crystal	space group	case	functional	remark	result
TaScC₂	R3̄m	(0001) plane strained biaxially by +1.6%	PET-OMAD-S (machine-learned potential)	without LO-TO splitting	highest phonon wavenumber at q = 0 (without LO–TO splitting) 704 cm-1
YRu3Si2	P6/mmm	-1% biaxial strain in the (11-20) plane	DFT (PBEsol)	-	ε⊥ (normal to the (112̄0) plane) 0.973 %
TaScO₄	Cmmm	-	hybrid DFT (HSE06)	-	calculated band gap 4.12 eV
Y₂GeSiO₇	Cm	-	DFT (PBE)	-	calculated band gap 4.41 eV
CuAu-I ordered GaInAs₂	P4̄m2	-	revPBE	-	compression modulus 50 GPa
Ti₃ZrO₈	P2	+1.6% [001] uniaxial strain	PBEsol+U	-	harmonic mean of the directional hole effective masses 2.029 m0
BiAuH₄	Cmmm	pressure: 3 GPa	DFT (LDA)	-	DOS near EF (about ±0.2 eV) 0.241 states/eV per atom
Y2GaAlN4	Cmmm	-	DFT (PBEsol)	-	crystallographic density Dx 5.558 g/cc; average nearest-neighbour interatomic distance 2.097 Å
CaSnO2	P4mm	-	r²SCAN+rVV10	-	calculated band gap 1.99 eV
Ge₅Si₉	Cm	-	DFT (PBE)	-	volume per atom 21.6 Å³ per atom
GaIn₃N₄	Pm	+3% [010] uniaxial strain	GFN1-xTB (tight binding)	-	volume per atom 16.3 Å³ per atom
T-CuLa₂O₄	I4/mmm	-	DFT (LDA)	-	DOS near EF (about ±0.2 eV) 0.169 states/eV per atom